Simulation summary

We ran HSE06 hybrid DFT on an O vacancy with added 2 H near the interface of SiO2 on Si0.75Ge0.25(110) strained to Si (0.3 Å into the amorphous SiO2 from interface 1) (remark: one site in one model; shallow levels aren't counted) and found that its charge state stable throughout the band gap of Si0.75Ge0.25 is 0.00 e.